First-principles data

According to r2SCAN+rVV10, the Ni3InAl2 (110) surface (P4/mmm, tetragonal) (6.2 Å thin film) (remark: doubtful) has a density of states N(E) averaged over approximately E_F ± 0.2 eV of 0.548 states/eV per atom.
At the DFT (r2SCAN) level, NbTi2C3 (P-3m1, trigonal) shows a lattice parameter a of 3.103 Å and a cell parameter along the c axis of 7.572 Å.
According to SG4, Lu substituting for Sc in thortveitite (Sc2Si2O7) (C2/m) (1 in 6) has a computed largest energy gap near the Fermi level of 4.484 eV and a computed energy gap between occupied and unoccupied states of 4.484 eV.
At the DFT (r2SCAN) level, CaY2Zn2 (P4/mbm) shows a density of states N(E) averaged over approximately E_F ± 0.2 eV of 1.048 states/eV per atom.